Calculated properties

| Formula | Symmetry | Case | Functional | Remark | Result |
|---|---|---|---|---|---|
| PtCuPTe<sub>2</sub> | Cmc2<sub>1</sub> | - | PET-OMAD-S (machine-learned potential) | - | E<sub>form</sub> -0.22 eV/atom |
| KLa<sub>2</sub>NbO<sub>6</sub> | C2/m | biaxially strained by -1.5% in the (010) plane | HSE06 hybrid DFT | - | lattice constant a 12.55 Å; lattice parameter b 5.825 Å; c-axis lattice parameter 8.770 Å; crystal density 5.453 g cm⁻³; average nearest-neighbour interatomic distance 2.112 Å; shortest La–neighbor distance in the first coordination shell 2.351 Å |
| TlCdInI<sub>2</sub>Br<sub>4</sub> | C2 | - | r2SCAN meta-GGA | - | computed band-gap energy 2.45 eV |
| Sc<sub>2</sub>InN<sub>3</sub> | Immm | - | r2SCAN meta-GGA | - | lattice constant a 3.238 Å; lattice parameter b 4.568 Å; c-axis lattice parameter 9.643 Å; crystal density 5.746 g cm⁻³; average nearest-neighbour interatomic distance 2.244 Å; shortest Sc–neighbor distance in the first coordination shell 2.225 Å |
| Mo<sub>3</sub>W | Fm-3m | - | PET-OMat-S (machine-learned potential) | - | lowest ω<sub>opt</sub>(Γ) (< 0 if imaginary) 165.7 cm⁻¹ |
| SrMgAl<sub>4</sub> | Cmmm | - | r2SCAN meta-GGA | - | DOS near E<sub>F</sub> (about ±0.4 eV) 0.445 states/eV per atom |
| Ti6SnTe2 | P-62m | - | PET-OMat-S (machine-learned potential) | without LO-TO splitting | highest phonon wavenumber at q = 0 (without LO–TO splitting) 303 cm⁻¹ |
| ZnSnSeO<sub>6</sub> | P312 | - | r2SCAN meta-GGA | - | mean atomic volume 11.0 Å³/atom |
| NaCaLaBr<sub>6</sub> | P3 | - | r2SCAN meta-GGA | - | computed band-gap energy 3.63 eV |
| ZnAu2Al | P4/mmm | - | HSE06 hybrid DFT | without LO-TO splitting | highest phonon wavenumber at q = 0 (without LO–TO splitting) 240 cm⁻¹ |
| Ti3NbNi2 | P4/mmm | - | HSEsol | - | DOS near E<sub>F</sub> (about ±0.2 eV) 0.879 states/eV per atom |
| LaThN<sub>2</sub>I | P2<sub>1</sub>/m | pressurized to 2 GPa | HSE06 hybrid DFT | - | lowest ω<sub>opt</sub>(Γ) (< 0 if imaginary) 40.64 cm⁻¹ |
| La<sub>2</sub>ZnSi | Amm2 | - | HSE12 | - | computed band-gap energy 0.00 eV |
| Sn<sub>2</sub>GeSe<sub>6</sub> | R-3 | - | r2SCAN+D3(BJ) | - | lattice constant a 6.499 Å; c-axis lattice parameter 18.55 Å; crystal density 5.755 g cm⁻³; average nearest-neighbour interatomic distance 2.605 Å |
| Fe4Ni5 | I4/mmm | - | r2SCAN meta-GGA | - | DOS near E<sub>F</sub> (about ±0.2 eV) 0.872 states/eV per atom; spin polarisation near the Fermi level -68.64 %; highest spin magnetic moment among all atomic sites 3.051 μB |
| ScCu4Cd | F-43m | -1.2% biaxial strain in the (110) plane | r2SCAN+SOC | - | DOS near E<sub>F</sub> (about ±0.2 eV) 0.471 states/eV per atom; total energy per atom referenced to zero strain 3.107 meV per atom; mean in-plane stress (negative in compression) -2.995 GPa |